Calculated properties

Crystal & Theory & Remark & Intrinsic activation energy of the surface step, from the adsorbed reactant [eV] \\
\hline
breakdown of CC(CF$_{3}$)O already adsorbed on iridium (111) into CF$_{3}$CO* and adsorbed C & rev-vdW-DF2 & this method missed its lab check & 0.64 \\